Computed values

Within RPBE//rev-vdW-DF2, the reaction SiH3Cl* → SiH2Cl* + H* on Si-terminated CoSi2(111) precovered with 3.4 acac per nm² (1.49 nm² cell, acac: acetylacetonate) (remark: the layer has a lower arrangement that the search missed; a lower path, on which other bonds change too, may exist; a lower path may have been missed; DFT didn't follow the whole path) is found to have an apparent activation energy relative to the gas-phase reactant of 2.11 eV.
the reaction Mo(PhMe)2* → Mo(PhMe)* + PhMe* on Mo(110) precovered with 9.1 H per nm² (surface cell area 1.75 nm²) was studied in optB88-vdW//rev-vdW-DF2 (remark: the same calculation in rev-vdW-DF2 missed its lab check on clean surfaces' barriers; the path may rise further; any barrier to entering the layer is left out; only an estimate, as no saddle converged), where its apparent activation energy relative to the gas-phase reactant equals -0.71 eV.
HCOOH(a) → CHOH(a) + O(a) on Ir(111) precovered with 1.9 hexafluoroacetylacetonato ligands/nm² (1.61 nm² cell, hfac: hexafluoroacetylacetonate) was studied in r2SCAN+rVV10//rev-vdW-DF2 (remark: the same calculation in rev-vdW-DF2 missed its lab check on clean surfaces' barriers; any barrier to entering the layer is left out), where its apparent activation energy relative to the gas-phase reactant equals -0.12 eV.
the hfac (hexafluoroacetylacetonate) H-loss step Rh(hfac)(CO)₂* → Rh(CF₃C(O)CC(CF₃)O)(CO)₂* + H* on Rh(111) precovered with 10.2 Si per nm² (1.57 nm² cell, hfac: hexafluoroacetylacetonate) was studied in r2SCAN+rVV10//rev-vdW-DF2 (remark: the same calculation in rev-vdW-DF2 missed its lab check on clean surfaces' barriers; the barrier may be too high, as the path starts above the reactants' lowest state; the surface itself rearranges; the slab's lower magnetic state isn't used), where its apparent activation energy relative to the gas-phase reactant equals -3.08 eV.
the reaction Ni(EtCp)2* → Ni(cyclo[C(CHCH3)CHCHCHCH])(EtCp)* + H* on Ni/Si-terminated NiSi(111) precovered with 7.8 Ni per nm² (surface cell area 1.54 nm²) was studied in RPBE//rev-vdW-DF2, where its apparent activation energy relative to the gas-phase reactant equals 0.40 eV.
Within rev-vdW-DF2, the reaction Ru(dmbd)(CO)3* → Ru(CO)3* + dmbd* on Ru(10-15) precovered with 11.8 H per nm² (1.69 nm² cell, dmbd: 2,3-dimethylbutadiene) (remark: this method missed its lab check on clean surfaces' barriers; DFT didn't follow the whole path) is found to have an apparent activation energy relative to the gas-phase reactant of -2.10 eV.
the reaction SiCl4* → SiCl3* + Cl* on Si-terminated tetragonal WSi2(112) precovered with 4.8 Cl per nm² (1.24 nm² cell) was studied in RPBE//rev-vdW-DF2 (remark: the barrier may be too high, as the path starts above the reactants' lowest state; the surface itself rearranges; the layer rearranges into a higher form than its reference, and a lower one may exist), where its apparent activation energy relative to the gas-phase reactant equals 3.16 eV.
Within rev-vdW-DF2, the reaction SiH3N(CH3)2* → SiH2N(CH3)2* + H* on Co/Si-terminated CoSi(100) precovered with 3.4 CO per nm² (1.17 nm² cell) (remark: this method missed its lab check on clean surfaces' barriers) is found to have an apparent activation energy relative to the gas-phase reactant of -2.14 eV.
the reaction IrCl(CO)3* → IrCl(CO)2* + CO* on Al/Ir-terminated IrAl(110) precovered with 5.9 Cl per nm² (1.02 nm² cell) was studied in optB88-vdW//rev-vdW-DF2 (remark: the same calculation in rev-vdW-DF2 missed its lab check on clean surfaces' barriers; the surface itself rearranges; the layer rearranges into a higher form than its reference, and a lower one may exist; further bonds break past the saddle), where its apparent activation energy relative to the gas-phase reactant equals -1.77 eV and its transition-state energy relative to that on the clean surface, both referenced to the gas phase equals 1.07 eV.
Within r2SCAN+rVV10//rev-vdW-DF2, the reaction NiCp(NO)* → Ni(cyclo[CCHCHCHCH])(NO)* + H* on Al/Ni-terminated NiAl(110) precovered with 22.4 Ni per nm² (surface cell area 0.94 nm²) (remark: the same calculation in rev-vdW-DF2 missed its lab check on clean surfaces' barriers; the surface itself rearranges; may include the slab's own magnetism; the layer rearranges into a higher form than its reference, and a lower one may exist) is found to have an apparent activation energy relative to the gas-phase reactant of -2.59 eV.
the Si₂Cl₆* → 2 SiCl₃* step on MoSi₂(112) (tetragonal, Si-terminated) at an Cl precoverage of 6.5 atoms per nm² (surface cell area 1.24 nm²) was studied in RPBE//rev-vdW-DF2 (remark: the surface itself rearranges; the layer rearranges into a higher form than its reference, and a lower one may exist; may include a further rebuilding of the surface; a lower path, on which other bonds change too, may exist), where its apparent activation energy relative to the gas-phase reactant equals 5.90 eV.